Computed values

Calculations on GaCl3 on θ = 0.25 ML O (fcc hollows, 2×2) on Ir(111) (coverage 0.98 per nm², intact) with rev-vdW-DF2 (remark: at best metastable, as a reacted form is lower in r2SCAN+rVV10) yield a shortest Cl(adsorbate)-Ir(surface) bond length of 2.45 Å.